Relaxed structures from a DFT study of MoI4 adsorbed on Si-terminated tetragonal MoSi2(112) precovered with 5.6 I per nm²

They can include metastable forms and reference structures, such as a clean host or a free molecule. Learned potentials proposed many of the starting structures, and made any amorphous part.

A slab (I11Mo25Si60), relaxed in rev-vdW-DF2 with the first 48 atoms held:
96
Lattice="12.8556 0 0 -3.222 9.6417 0 0 0 30" pbc="T T F"
Si 3.178 3.18 6
Si 9.606 3.18 6
Si -0.039 6.394 6
Si 6.389 6.394 6
Si 3.172 9.608 6
Si 9.6 9.608 6
Si 5.609 2.397 6.673
Si 12.036 2.397 6.673
Si 2.392 5.611 6.673
Si 8.82 5.611 6.673
Si -0.825 8.825 6.673
Si 5.603 8.825 6.673
Mo 1.581 1.583 7.321
Mo 8.009 1.583 7.321
Mo 4.793 4.797 7.321
Mo 11.22 4.797 7.321
Mo 1.576 8.011 7.321
Mo 8.004 8.011 7.321
Si 3.982 0.769 7.968
Si 10.41 0.769 7.968
Si 0.765 3.983 7.968
Si 7.193 3.983 7.968
Si 3.977 7.197 7.968
Si 10.404 7.197 7.968
Si 3.196 3.199 8.641
Si 9.624 3.199 8.641
Si -0.02 6.413 8.641
Si 6.407 6.413 8.641
Si 3.191 9.627 8.641
Si 9.619 9.627 8.641
Mo 5.597 2.385 9.289
Mo 12.024 2.385 9.289
Mo 2.38 5.599 9.289
Mo 8.808 5.599 9.289
Mo -0.836 8.813 9.289
Mo 5.591 8.813 9.289
Si 1.57 1.571 9.937
Si 7.997 1.571 9.937
Si 4.781 4.785 9.937
Si 11.209 4.785 9.937
Si 1.564 7.999 9.937
Si 7.992 7.999 9.937
Si 4 0.787 10.609
Si 10.428 0.787 10.609
Si 0.784 4.001 10.609
Si 7.212 4.001 10.609
Si 3.995 7.215 10.609
Si 10.423 7.215 10.609
Mo 3.174 9.623 11.248
Mo 3.187 3.17 11.29
Mo 9.644 3.185 11.26
Mo -0.043 6.422 11.293
Mo 6.401 6.409 11.273
Mo 9.617 9.609 11.279
Si -0.904 8.892 11.831
Si 5.604 2.377 11.895
Si 8.818 5.621 11.857
Si 5.614 8.822 11.866
Si 12.037 2.377 11.958
Si 2.371 5.584 12.056
Si 1.774 7.983 12.495
Si 11.245 4.804 12.608
Si 4.811 4.852 12.621
Si 1.631 1.544 12.685
Si 8.016 1.571 12.695
Si 7.976 7.973 12.677
Mo 7.207 3.994 13.058
Mo 10.424 0.722 13.155
Mo 0.784 3.987 13.231
Mo 4.062 7.277 13.185
Mo 4.07 0.806 13.303
Mo 10.381 7.15 13.281
Si 9.477 3.39 13.73
Si 6.508 0.006 13.829
Si 3.211 3.202 13.774
Si -0.103 7.945 13.808
Si 9.52 9.624 13.822
Si 6.318 6.22 13.987
Si 5.916 2.465 14.501
Si 8.66 5.622 14.489
Si -0.445 5.755 14.521
Si 5.897 8.62 14.461
Si 0 2.165 14.689
Si 1.998 4.262 15.487
I 2.76 6.894 15.612
I 10.184 2.062 15.721
I 9.864 8.203 15.921
I 3.478 0.084 16.018
Mo 4.027 2.765 16.063
I 5.286 5.009 16.681
I 6.644 1.519 16.904
I 8.712 5.116 17.018
I 6.053 8.5 17.028
I -0.402 5.641 17.116
I 0.479 1.915 17.224
I 3.603 2.691 18.85

A slab (I11Mo25Si60, net moment 1.9 μB), relaxed in rev-vdW-DF2 with the first 48 atoms held:
96
Lattice="12.8556 0 0 -3.222 9.6417 0 0 0 30" pbc="T T F"
Si 3.178 3.18 6
Si 9.606 3.18 6
Si -0.039 6.394 6
Si 6.389 6.394 6
Si 3.172 9.608 6
Si 9.6 9.608 6
Si 5.609 2.397 6.673
Si 12.036 2.397 6.673
Si 2.392 5.611 6.673
Si 8.82 5.611 6.673
Si -0.825 8.825 6.673
Si 5.603 8.825 6.673
Mo 1.581 1.583 7.321
Mo 8.009 1.583 7.321
Mo 4.793 4.797 7.321
Mo 11.22 4.797 7.321
Mo 1.576 8.011 7.321
Mo 8.004 8.011 7.321
Si 3.982 0.769 7.968
Si 10.41 0.769 7.968
Si 0.765 3.983 7.968
Si 7.193 3.983 7.968
Si 3.977 7.197 7.968
Si 10.404 7.197 7.968
Si 3.196 3.199 8.641
Si 9.624 3.199 8.641
Si -0.02 6.413 8.641
Si 6.407 6.413 8.641
Si 3.191 9.627 8.641
Si 9.619 9.627 8.641
Mo 5.597 2.385 9.289
Mo 12.024 2.385 9.289
Mo 2.38 5.599 9.289
Mo 8.808 5.599 9.289
Mo -0.836 8.813 9.289
Mo 5.591 8.813 9.289
Si 1.57 1.571 9.937
Si 7.997 1.571 9.937
Si 4.781 4.785 9.937
Si 11.209 4.785 9.937
Si 1.564 7.999 9.937
Si 7.992 7.999 9.937
Si 4 0.787 10.609
Si 10.428 0.787 10.609
Si 0.784 4.001 10.609
Si 7.212 4.001 10.609
Si 3.995 7.215 10.609
Si 10.423 7.215 10.609
Mo 3.186 9.619 11.241
Mo 3.197 3.199 11.261
Mo 9.627 3.203 11.254
Mo -0.015 6.403 11.294
Mo 6.402 6.403 11.255
Mo 9.616 9.629 11.252
Si 5.614 2.393 11.873
Si 12.04 2.413 11.87
Si 8.826 5.606 11.863
Si -0.817 8.841 11.867
Si 5.602 8.838 11.855
Si 2.381 5.601 11.983
Si 4.857 4.77 12.582
Si 1.568 1.591 12.7
Si 8.006 1.561 12.748
Si 1.623 8.041 12.722
Si 7.98 8.006 12.727
Si 11.209 4.798 12.771
Mo 4.014 0.821 13.137
Mo 10.432 0.792 13.121
Mo 7.237 3.997 13.141
Mo 4.059 7.23 13.139
Mo 10.385 7.239 13.119
Mo 0.769 3.944 13.182
Si 9.605 3.149 13.841
Si 6.418 6.344 13.848
Si -0.183 6.7 13.81
Si 3.213 9.531 13.849
Si 9.561 9.589 13.833
Si 3.173 3.147 13.857
Si 5.907 2.203 14.485
Si 12.072 2.336 14.48
Si 8.898 5.629 14.468
Si 5.83 8.748 14.46
Si -0.956 9.105 14.491
Si 3.576 5.389 14.705
I 0.727 5.354 15.763
I 6.155 1.677 16.948
I 6.052 8.735 16.944
I 11.994 2.208 16.993
I 4.498 5.097 16.998
I 8.942 5.507 16.966
I -0.92 9.011 16.992
I 2.38 7.713 19.3
I 2.106 3.543 19.882
I -1.302 5.904 19.871
Mo 1.168 5.838 20.584
I 1.397 6.179 23.129

A slab (I11Mo25Si60, net moment 1.9 μB), relaxed in rev-vdW-DF2 with the first 48 atoms held:
96
Lattice="12.8556 0 0 -3.222 9.6417 0 0 0 30" pbc="T T F"
Si 3.178 3.18 6
Si 9.606 3.18 6
Si -0.039 6.394 6
Si 6.389 6.394 6
Si 3.172 9.608 6
Si 9.6 9.608 6
Si 5.609 2.397 6.673
Si 12.036 2.397 6.673
Si 2.392 5.611 6.673
Si 8.82 5.611 6.673
Si -0.825 8.825 6.673
Si 5.603 8.825 6.673
Mo 1.581 1.583 7.321
Mo 8.009 1.583 7.321
Mo 4.793 4.797 7.321
Mo 11.22 4.797 7.321
Mo 1.576 8.011 7.321
Mo 8.004 8.011 7.321
Si 3.982 0.769 7.968
Si 10.41 0.769 7.968
Si 0.765 3.983 7.968
Si 7.193 3.983 7.968
Si 3.977 7.197 7.968
Si 10.404 7.197 7.968
Si 3.196 3.199 8.641
Si 9.624 3.199 8.641
Si -0.02 6.413 8.641
Si 6.407 6.413 8.641
Si 3.191 9.627 8.641
Si 9.619 9.627 8.641
Mo 5.597 2.385 9.289
Mo 12.024 2.385 9.289
Mo 2.38 5.599 9.289
Mo 8.808 5.599 9.289
Mo -0.836 8.813 9.289
Mo 5.591 8.813 9.289
Si 1.57 1.571 9.937
Si 7.997 1.571 9.937
Si 4.781 4.785 9.937
Si 11.209 4.785 9.937
Si 1.564 7.999 9.937
Si 7.992 7.999 9.937
Si 4 0.787 10.609
Si 10.428 0.787 10.609
Si 0.784 4.001 10.609
Si 7.212 4.001 10.609
Si 3.995 7.215 10.609
Si 10.423 7.215 10.609
Mo 3.186 9.619 11.241
Mo 3.197 3.199 11.261
Mo 9.627 3.203 11.254
Mo -0.015 6.403 11.293
Mo 6.402 6.403 11.255
Mo 9.616 9.629 11.252
Si 5.614 2.393 11.873
Si 12.04 2.413 11.87
Si 8.826 5.606 11.863
Si -0.817 8.841 11.867
Si 5.602 8.838 11.856
Si 2.381 5.601 11.983
Si 4.857 4.77 12.582
Si 1.568 1.591 12.7
Si 8.006 1.561 12.748
Si 1.623 8.041 12.722
Si 7.98 8.006 12.727
Si 11.209 4.798 12.771
Mo 4.014 0.821 13.137
Mo 10.432 0.792 13.121
Mo 7.237 3.997 13.141
Mo 4.059 7.23 13.139
Mo 10.385 7.239 13.118
Mo 0.769 3.944 13.182
Si 9.605 3.149 13.841
Si 6.418 6.343 13.849
Si -0.183 6.7 13.81
Si 3.213 9.531 13.849
Si 9.561 9.589 13.832
Si 3.173 3.147 13.857
Si 5.907 2.204 14.485
Si 12.072 2.336 14.48
Si 8.899 5.628 14.468
Si 5.831 8.747 14.46
Si -0.956 9.105 14.49
Si 3.577 5.389 14.706
I 0.728 5.354 15.763
I 6.156 1.678 16.948
I 6.053 8.734 16.944
I 11.991 2.209 16.992
I 4.497 5.097 17
I 8.948 5.507 16.966
I -0.922 9.014 16.991
I 2.373 7.725 19.285
I 2.066 3.56 19.866
I -1.322 5.955 19.906
Mo 1.157 5.862 20.584
I 1.428 6.199 23.125

A slab (I11Mo25Si60, net moment 1.9 μB), relaxed in rev-vdW-DF2 with the first 48 atoms held:
96
Lattice="12.8556 0 0 -3.222 9.6417 0 0 0 30" pbc="T T F"
Si 3.178 3.18 6
Si 9.606 3.18 6
Si -0.039 6.394 6
Si 6.389 6.394 6
Si 3.172 9.608 6
Si 9.6 9.608 6
Si 5.609 2.397 6.673
Si 12.036 2.397 6.673
Si 2.392 5.611 6.673
Si 8.82 5.611 6.673
Si -0.825 8.825 6.673
Si 5.603 8.825 6.673
Mo 1.581 1.583 7.321
Mo 8.009 1.583 7.321
Mo 4.793 4.797 7.321
Mo 11.22 4.797 7.321
Mo 1.576 8.011 7.321
Mo 8.004 8.011 7.321
Si 3.982 0.769 7.968
Si 10.41 0.769 7.968
Si 0.765 3.983 7.968
Si 7.193 3.983 7.968
Si 3.977 7.197 7.968
Si 10.404 7.197 7.968
Si 3.196 3.199 8.641
Si 9.624 3.199 8.641
Si -0.02 6.413 8.641
Si 6.407 6.413 8.641
Si 3.191 9.627 8.641
Si 9.619 9.627 8.641
Mo 5.597 2.385 9.289
Mo 12.024 2.385 9.289
Mo 2.38 5.599 9.289
Mo 8.808 5.599 9.289
Mo -0.836 8.813 9.289
Mo 5.591 8.813 9.289
Si 1.57 1.571 9.937
Si 7.997 1.571 9.937
Si 4.781 4.785 9.937
Si 11.209 4.785 9.937
Si 1.564 7.999 9.937
Si 7.992 7.999 9.937
Si 4 0.787 10.609
Si 10.428 0.787 10.609
Si 0.784 4.001 10.609
Si 7.212 4.001 10.609
Si 3.995 7.215 10.609
Si 10.423 7.215 10.609
Mo 3.187 9.619 11.243
Mo 3.198 3.199 11.262
Mo 9.628 3.203 11.255
Mo -0.014 6.403 11.291
Mo 6.401 6.403 11.257
Mo 9.616 9.63 11.25
Si 5.615 2.394 11.872
Si 12.04 2.412 11.869
Si 8.825 5.608 11.863
Si -0.817 8.843 11.864
Si 5.602 8.836 11.857
Si 2.382 5.601 11.982
Si 4.856 4.769 12.591
Si 1.569 1.59 12.698
Si 8.007 1.562 12.749
Si 1.624 8.04 12.724
Si 7.979 8.004 12.731
Si 11.208 4.798 12.765
Mo 4.015 0.821 13.136
Mo 10.433 0.791 13.122
Mo 7.239 3.998 13.14
Mo 4.058 7.226 13.146
Mo 10.385 7.241 13.112
Mo 0.77 3.943 13.181
Si 9.611 3.147 13.843
Si -0.184 6.706 13.802
Si 3.215 9.532 13.85
Si 9.565 9.584 13.83
Si 3.175 3.143 13.86
Si 6.423 6.34 13.853
Si 5.913 2.212 14.478
Si -0.767 2.321 14.476
Si 8.927 5.611 14.472
Si 5.84 8.739 14.461
Si -0.949 9.097 14.484
Si 3.548 5.384 14.711
I 0.678 5.353 15.751
I 6.214 1.765 16.939
I 6.067 8.689 16.947
I 12.039 2.152 16.992
I 9.044 5.533 16.968
I -0.873 9.018 16.979
I 4.285 5.075 17.079
I 2.699 8.142 19.309
I -0.373 5.328 19.645
Mo 0.714 7.388 20.757
I -1.003 9.302 20.974
I 1.566 6.724 23.097

A slab (I11Mo25Si60, net moment 1.9 μB), relaxed in rev-vdW-DF2 with the first 48 atoms held:
96
Lattice="12.8556 0 0 -3.222 9.6417 0 0 0 30" pbc="T T F"
Si 3.178 3.18 6
Si 9.606 3.18 6
Si -0.039 6.394 6
Si 6.389 6.394 6
Si 3.172 9.608 6
Si 9.6 9.608 6
Si 5.609 2.397 6.672
Si 12.036 2.397 6.672
Si 2.392 5.611 6.672
Si 8.82 5.611 6.672
Si -0.825 8.824 6.672
Si 5.603 8.824 6.672
Mo 1.581 1.583 7.32
Mo 8.009 1.583 7.32
Mo 4.793 4.797 7.32
Mo 11.22 4.797 7.32
Mo 1.576 8.01 7.32
Mo 8.004 8.01 7.32
Si 3.982 0.769 7.968
Si 10.41 0.769 7.968
Si 0.765 3.983 7.968
Si 7.193 3.983 7.968
Si 3.977 7.197 7.968
Si 10.404 7.197 7.968
Si 3.196 3.199 8.641
Si 9.624 3.199 8.641
Si -0.02 6.413 8.641
Si 6.407 6.413 8.641
Si 3.191 9.627 8.641
Si 9.619 9.627 8.641
Mo 5.597 2.385 9.289
Mo 12.024 2.385 9.289
Mo 2.38 5.599 9.289
Mo 8.808 5.599 9.289
Mo -0.836 8.813 9.289
Mo 5.591 8.813 9.289
Si 1.57 1.571 9.937
Si 7.997 1.571 9.937
Si 4.781 4.785 9.937
Si 11.209 4.785 9.937
Si 1.564 7.999 9.937
Si 7.992 7.999 9.937
Si 4 0.787 10.609
Si 10.428 0.787 10.609
Si 0.784 4.001 10.609
Si 7.212 4.001 10.609
Si 3.995 7.215 10.609
Si 10.423 7.215 10.609
Mo 3.186 9.62 11.241
Mo 3.197 3.199 11.261
Mo 9.627 3.204 11.254
Mo -0.015 6.403 11.293
Mo 6.402 6.403 11.255
Mo 9.616 9.63 11.252
Si 5.614 2.393 11.873
Si 12.04 2.413 11.87
Si 8.826 5.606 11.863
Si -0.817 8.841 11.867
Si 5.602 8.838 11.856
Si 2.381 5.601 11.983
Si 4.857 4.77 12.582
Si 1.568 1.591 12.7
Si 8.006 1.561 12.748
Si 1.624 8.041 12.721
Si 7.98 8.006 12.728
Si 11.209 4.798 12.771
Mo 4.013 0.821 13.137
Mo 10.433 0.792 13.12
Mo 7.237 3.997 13.141
Mo 4.059 7.23 13.139
Mo 10.385 7.24 13.118
Mo 0.769 3.945 13.182
Si 9.605 3.149 13.841
Si 6.419 6.343 13.849
Si -0.182 6.7 13.81
Si 3.213 9.532 13.848
Si 9.561 9.589 13.832
Si 3.173 3.147 13.858
Si 5.907 2.204 14.485
Si 12.073 2.336 14.48
Si 8.901 5.628 14.468
Si 5.832 8.747 14.46
Si -0.956 9.105 14.49
Si 3.578 5.389 14.706
I 0.727 5.354 15.763
I 6.159 1.678 16.948
I 6.054 8.732 16.944
I 11.99 2.21 16.993
I 4.495 5.095 17
I 8.952 5.507 16.965
I -0.926 9.015 16.991
I 2.366 7.734 19.267
I 2.056 3.574 19.872
I -1.331 5.977 19.931
Mo 1.155 5.881 20.584
I 1.45 6.236 23.12

A slab (I7Mo24Si60), relaxed in rev-vdW-DF2 with the first 48 atoms held:
91
Lattice="12.8556 0 0 -3.222 9.6417 0 0 0 30" pbc="T T F"
Si 3.178 3.18 6
Si 9.606 3.18 6
Si -0.039 6.394 6
Si 6.389 6.394 6
Si 3.172 9.608 6
Si 9.6 9.608 6
Si 5.609 2.397 6.673
Si 12.036 2.397 6.673
Si 2.392 5.611 6.673
Si 8.82 5.611 6.673
Si -0.825 8.825 6.673
Si 5.603 8.825 6.673
Mo 1.581 1.583 7.321
Mo 8.009 1.583 7.321
Mo 4.793 4.797 7.321
Mo 11.22 4.797 7.321
Mo 1.576 8.011 7.321
Mo 8.004 8.011 7.321
Si 3.982 0.769 7.968
Si 10.41 0.769 7.968
Si 0.765 3.983 7.968
Si 7.193 3.983 7.968
Si 3.977 7.197 7.968
Si 10.404 7.197 7.968
Si 3.196 3.199 8.641
Si 9.624 3.199 8.641
Si -0.02 6.413 8.641
Si 6.407 6.413 8.641
Si 3.191 9.627 8.641
Si 9.619 9.627 8.641
Mo 5.597 2.385 9.289
Mo 12.024 2.385 9.289
Mo 2.38 5.599 9.289
Mo 8.808 5.599 9.289
Mo -0.836 8.813 9.289
Mo 5.591 8.813 9.289
Si 1.57 1.571 9.937
Si 7.997 1.571 9.937
Si 4.781 4.785 9.937
Si 11.209 4.785 9.937
Si 1.564 7.999 9.937
Si 7.992 7.999 9.937
Si 4 0.787 10.609
Si 10.428 0.787 10.609
Si 0.784 4.001 10.609
Si 7.212 4.001 10.609
Si 3.995 7.215 10.609
Si 10.423 7.215 10.609
Mo 3.186 9.619 11.242
Mo 3.198 3.2 11.264
Mo 9.627 3.204 11.253
Mo -0.015 6.403 11.294
Mo 6.4 6.403 11.256
Mo 9.617 9.63 11.251
Si 5.615 2.394 11.873
Si 12.039 2.412 11.869
Si 8.825 5.608 11.863
Si -0.818 8.844 11.866
Si 5.602 8.837 11.857
Si 2.382 5.6 11.983
Si 4.857 4.77 12.59
Si 1.569 1.591 12.697
Si 8.007 1.561 12.75
Si 1.626 8.042 12.721
Si 7.977 8.004 12.733
Si 11.208 4.798 12.764
Mo 4.015 0.822 13.137
Mo 10.433 0.791 13.12
Mo 7.239 3.998 13.139
Mo 4.058 7.227 13.144
Mo 10.382 7.24 13.112
Mo 0.77 3.94 13.18
Si 9.611 3.147 13.841
Si -0.186 6.723 13.805
Si 3.215 9.534 13.849
Si 9.566 9.584 13.831
Si 3.176 3.146 13.863
Si 6.422 6.342 13.852
Si 5.909 2.215 14.482
Si -0.765 2.317 14.477
Si 8.922 5.614 14.472
Si 5.834 8.746 14.461
Si -0.948 9.104 14.496
Si 3.553 5.39 14.717
I 0.673 5.349 15.736
I 6.199 1.776 16.94
I 6.055 8.71 16.938
I 12.042 2.165 16.986
I 9.021 5.526 16.964
I -0.845 8.993 16.991
I 4.264 5.126 17.096
